Computed values

| Formula | Space group | System | Functional | Remark | Formation energy of H⁺ at hydrogen's donor level [eV] |
|---|---|---|---|---|---|
| scheelite-type erbium orthovanadate | - | H interstitial (H(i)) | derived from HSE06, and from the study of a defect (r2SCAN, against HSE06's band edges) | 4f levels left out | 1.28 |
| Ca3Al3SbSi2O14 | P321 | interstitial H | derived from HSE06, and from the study of a defect (r2SCAN, against HSE06's band edges) | - | 2.15 |
| CsNaTiO3 | Cmcm | interstitial H | derived from HSE06, and from the study of a defect (r2SCAN, against HSE06's band edges) | - | 2.40 |
| zinc oxide | - | H interstitial (H(i)) | derived from HSE06, and from a hydrogen-like model (on r2SCAN's band mass), and from the study of a defect (r2SCAN, against HSE06's band edges) | - | 1.86 |
| Sc2Ge2O7 | Fd-3m | interstitial H | derived from HSE06, and from the study of a defect (r2SCAN, against HSE06's band edges) | - | 2.53 |
| Al2Si2O7 | C2/c, no. 15 | H interstitial (H(i)) | derived from HSE06, and from the study of a defect (r2SCAN, against HSE06's band edges) | - | 2.77 |